[HSE06 hybrid DFT] 4H-SiC/SiO2 heterostructure formed on the polar faces, C atom (bonded to 1 C at 1.30 Å and 2 Si at 1.83 Å; bonded to the added C; 6.1 Å into the 4H-SiC from the interface at the C face (000-1) of 4H-SiC) at interstitial C (charge +1; spin moment 1 μB; 5.3 Å into the 4H-SiC from the interface at the C face (000-1) of 4H-SiC) in a stack (remark: one small model of the interface): IAO-derived net atomic charge q(C) in the ground state = -0.38 e